DFT results

crystal, case, method, remark, result
α-cristobalite SiO2(101) surface with 4.9 single silanol groups per nm², "O atom (in H3O2Si; bonded to O and Si) of the adsorbed product of the step O-SiH3* + H2O2 → O-SiH2(OOH)* + H2 (earlier: SiH3(NiPr2) binds at O-H and loses NiPr2 as HNiPr2), coverage 0.61 per nm²", r2SCAN ΔSCF on r2SCAN+rVV10 geometries, not checked against measurements; the product may have lower forms, O 1s initial-state CLS relative to the O bonded to H and O in the free H2O2 molecule 0.05 eV
hydroxylated hexagonal La2O3(0001) (10.0 OH/nm²), "surface O atom (bonded to H and La, and to Al of the adsorbate; 0.2 Å above the adsorbate-free surface's top heavy atom) beside the adsorbed product of the step O-H* + O-AlMe2* → (O)2AlMe* + CH4 (earlier: AlMe3 monomer binds at O-H and loses Me as CH4), coverage 0.83 per nm²", r2SCAN ΔSCF on r2SCAN+rVV10 geometries, "its lab check passed, but had no case like this; one of several forms of this termination; the surface is metastable, as it has a lower form; the substrate's O line converged slowly; the product may have lower forms", O 1s BE shift from the substrate line (initial-state part only) 1.59 eV